PbCd5Se4Te2 in P3m1 / LDA (remark: doubtful: it includes the strain energy of another functional's geometry) / formation energy per atom -0.36 eV per atom